Computed values

r2SCAN+rVV10 gives orthorhombic Cs2SbF5 (Cmcm) a magnetization M of 0.00 μB/atom.
r2SCAN+D3 gives (H3O)SiH3F2 (R3) a magnetization M of 0.00 μB/atom.